DFT results

[CCSD(T)//PBE0-D3(BJ)] gas-phase reaction SiF3(OMe) → SiF3 + OMe (remark: not checked against measurements): BDE at 298 K = 531.4 kJ mol⁻¹
[r²SCAN] N on O's site in amorphous In-Zn oxide (In:Zn = 2:1), at an O site originally bonded to Zn at 1.87 Å, In at 2.04 Å, Zn at 2.05 Å (remark: a learned potential made the glass; not checked against measurements, and a related check on crystals missed; a single hole may be bound too weakly; one site in one model; in a larger cell the conduction band may take its electrons): defect correlation energy U_eff = 0.44 eV
[transition-state theory on optB88-vdW//r2SCAN+rVV10] bare W(110) surface, reaction Mo(CO)6 → Mo(CO)5* + CO* at a full inhibitor layer of hexanethiol (bound by HexSH → C6H13S* + ½ H2; 6.1 per nm²), less one molecule per cell,, lateral cell area 1.48 nm², under 10 Pa of gas (remark: not checked against measurements; a lower path may exist; from a constrained structure, not a true saddle; the reference layer relaxed to a lower form; the top may be a constrained point on the way into the layer; with estimated vibrations): common logarithm of the net per-site reaction rate in s⁻¹ at 150 °C, competition from other reactions ignored = -35.4, common logarithm of the net per-site reaction rate in s⁻¹ at 250 °C, competition from other reactions ignored = -29.0, common logarithm of the net per-site reaction rate in s⁻¹ at 350 °C, competition from other reactions ignored = -24.7
[scalar-relativistic r2SCAN] neutral As atom interacting with a neutral W atom in vacuum, lowest-lying electronic state obtained: E_HOMO at R = 1.4 Å = -4.18 eV, E_HOMO at R = 1.5 Å = -4.55 eV, E_HOMO at R = 1.6 Å = -5.03 eV, E_HOMO at R = 1.8 Å = -4.90 eV, E_HOMO at R = 2 Å = -5.00 eV, E_HOMO at R = 2.2 Å = -5.14 eV